r2SCAN+rVV10 predicts that ordered W0.75Mo0.25Te0.5Se1.5 (P3m1, #156) has a volume of 21.8 Å³ per atom.